Crystal & Space group & Theory & net magnetization [μB per atom] \\
\hline
BaAgCuSiSe4 & No. 82 & DFT-r2SCAN & 0.00 \\